First-principles data

At the r²SCAN level, a neutral V(Al) center (next to 6 Al and 6 Cu) in PtCu₃Al₃ (space group R3m) (28 atoms per supercell) shows an electronic DOS in a window of about ±0.4 eV centered on the Fermi energy of 0.356 states/eV per atom.
According to r²SCAN, Sb substituting for Ge in Fe2Co5Ge (space group Pbam) (1 in 4) has a cell parameter a of 4.898 Å, a lattice parameter b of 9.611 Å, a unit-cell edge length c of 3.937 Å, an average distance from the impurity site to the 12 nearest atoms of 2.629 Å and an atomic volume change ΔΩ/Ω0 of 1.748 %.
At the PET-OMat-S (machine-learned potential) level, trimanganese silicide (space group R3̄m) shows a Hill-averaged shear modulus GH of 68.28 GPa, a Young's modulus (Voigt–Reuss–Hill average) of 168.6 GPa, a Hill-averaged Poisson ratio of 0.235, a polycrystalline longitudinal sound velocity of 5.356 km/s, an isotropic aggregate VS of 3.153 km/s and a θD from the mean sound velocity of 458.8 K.
At the MACE-MPA-0 (machine-learned potential) level, Ag₆Cu₃Al₂Sn₄ (space group C2/m) (remark: doubtful: it includes the strain energy of another functional's geometry) shows an E_mix (ref. Ag₂CuSn₂ and Ag₂CuAl₂, both I4/mmm) of 41.67 meV/atom.
According to PET-OMat-S (machine-learned potential), ordered Sn₀.₂₅Si₀.₇₅ (space group Imm2) has a cell volume per atom of 23.8 A^3/atom.
At the PET-MAD-S 1.6 (machine-learned potential) level, ordered In₀.₂₅Al₀.₇₅P₀.₅Sb₀.₂₅As₀.₂₅ (space group Cm) shows a formation energy of -0.48 eV/atom.
At the GGA-PBEsol level, Nb₈W (space group I4/mmm) shows a theoretical band gap of 0.00 eV.
According to TM, ordered YSc₀.₅Al₀.₅N₂ (space group I4̄) has a theoretical largest energy gap near the Fermi level of 2.115 eV and a theoretical energy of the lowest unoccupied state relative to the highest occupied state of 2.115 eV.
According to LAK, the (010) face of YO₂ (space group C2/m) (7.4 Å thick film) (remark: doubtful: it includes the strain energy of another functional's geometry) has a surface energy σ of 1.53 J/m².
According to PET-OMAD-S (machine-learned potential), GaAl₂N₂P (space group P3m1) has a stiffness matrix element C44 of 59.82 GPa, a Hill-averaged Poisson ratio of 0.292, a theoretical Vickers hardness (Hv, empirical model) of 9.605 GPa, a polycrystalline longitudinal sound velocity of 7.630 km/s, an isotropic aggregate VS of 4.136 km/s and a θD from the mean sound velocity of 575.7 K.
At the HSE level, the (110) face of ordered Ga₀.₅Al₀.₅Sb (space group Pca2₁) (10.6 Å thick film) shows a theoretical band gap of 0.55 eV.
According to GGA-PBEsol, BaTl₂Mo₂O₈ (space group R3̄m) has a cell volume per atom of 17.6 A^3/atom.